Mo1 N3 Y1 (P21/m, #11), (010)-oriented surface, 7.3 Å film | hybrid DFT (HSE06) | mean distance to the nearest neighbour: 1.883 Å | distance between the film's outermost nuclei: 5.685 Å | shortest distance between two atoms: 1.700 Å
Ir1 Pd5 (P-6m2, #187), (11-20)-oriented surface, 5.5 Å film | DFT (LDA) (remark: doubtful: it includes the strain energy of another functional's geometry) | surface energy: 2.46 J/m²
SrNiH6 (R-3m), (11-20) surface, 9.3 Å film | DFT-PBEsol | ionization potential: 5.35 eV
Al1 Pd1 Ti1 Zn1 (F-43m, #216), neutral Ti_{Pd} center, 32-atom cell | DFT-PBEsol | density of states within about 0.4 eV of the Fermi level: 0.527 states/eV per atom
Br1 I1 Pb1 (Pnma, #62), (100)-oriented surface, 8.7 Å film | hybrid DFT (HSE06) | electron affinity: 2.96 eV
Al1 Au2 Pd2 (I4/mmm, #139), In_{Al} center, 1 in 5 | DFT (LDA) (remark: doubtful: it includes the strain energy of another functional's geometry) | substitution energy: 1.42 eV
ThCr2Si2-type BaRh2As2 (I4/mmm, #139), (101)-oriented surface, 11.5 Å film | DFT (r2SCAN) | mean distance to the nearest neighbour: 2.580 Å | distance between the film's outermost nuclei: 10.58 Å | shortest distance between two atoms: 2.349 Å
Ga1 Ir2 Ti8 (C2/m, #12), (110)-oriented surface, 12.3 Å film | DFT (LDA) (remark: doubtful: it includes the strain energy of another functional's geometry) | surface energy: 2.48 J/m²
N3 Sc4 Zn1 (P63/mmc, #194), C_{N} center (site 2 of 2), 16.7% C | DFT-PBEsol | density of states within about 0.4 eV of the Fermi level: 0.439 states/eV per atom
Ga2 Tb1 (P6/mmm, #191), (11-20)-oriented surface, 8.4 Å film | DFT-PBEsol | density of states within about 0.2 eV of the Fermi level: 3.115 states/eV per atom | spin polarisation near the Fermi level: -77.47 % | largest spin moment on one atom: 5.919 μB
TaRh5Ga4 (P4/mmm), neutral Ta-on-Ga antisite (site 1 of 2), 40-atom cell | r²SCAN+SOC | density of states within about 0.4 eV of the Fermi level: 0.384 states/eV per atom
MoN (P63/mmc) | DFT (r2SCAN) (remark: doubtful: the average over energy may be far from the value at the Fermi level itself, and can even change the other way) | density of states within about 0.4 eV of the Fermi level: 0.384 states/eV per atom
Hf3 In1 Zn2 (P4/mmm, #123) | DFT-PBEsol | volume: 18.4 Å³ per atom
H1 N1 Zn2 (Fddd, #70) | DFT-PBEsol (remark: doubtful: it relaxed to a cell whose proportions differ from the given one's by over 8%) | computed band gap: 0.69 eV
Ag4SiGeS6 (Cm) | GW (G0W0@HSE06) | median energy of the optical transitions: 6.941 eV
Au7 Pd1 (Fm-3m, #225) | DFT-PBEsol | bulk modulus: 181 GPa
Ca2Cu4SiGe (P-3m1) | PET-OMAD-S (machine-learned potential) (remark: without LO-TO splitting) | highest zone-center phonon frequency: 330 cm⁻¹
Ba3In2O5Se (P4/mmm), Bi substituting for Se, 1 in 4 | B3PW91 (remark: doubtful: differences from other cells or methods may come from unequal k-meshes, smearings or other settings) | largest spin moment on one atom: 0.356 μB
HgZn4Se2Te3 (R3m), (11-20) surface, 4.2 Å film | hybrid DFT (HSE06) | computed band gap: 2.87 eV
Cd3Hg2S4Te (Imm2) | DFT-PBEsol | shear modulus (Hill average): 14.91 GPa | Young's modulus (Hill average): 41.10 GPa | Poisson's ratio (Hill average): 0.378 | longitudinal speed of sound in a polycrystal: 3.500 km/s | transverse speed of sound in a polycrystal: 1.552 km/s | elastic Debye temperature: 174.5 K
Ga1 Sc3 Zn2 (P-3m1, #164), Zr_{Sc} center (8-fold site), 1 in 18 | OFR2 (remark: doubtful: it includes the strain energy of another functional's geometry) | substitution energy: 0.25 eV
Ga2 S3 Te2 (C2/m, #12) | HSE06+D3(BJ) (remark: doubtful: it includes the strain energy of another functional's geometry) | energy of mixing from Ga2Te5 and Ga2S5 in the C2/m structure: -4.669 meV/atom
La1 Mn4 Si4 Y1 (P4/mmm, #123), neutral Mn_{Si} center (4-fold site), 30-atom cell, from the pure elements | hybrid DFT (HSE06) (remark: doubtful: it includes the strain energy of another functional's geometry) | formation energy: 3.08 eV
Bi1 Cd1 Sb1 (P1, #1), neutral Vac_{Cd} center (site 2 of 2), 36-atom cell, from the pure elements | r²SCAN+D3(BJ)-ATM | formation energy: 0.34 eV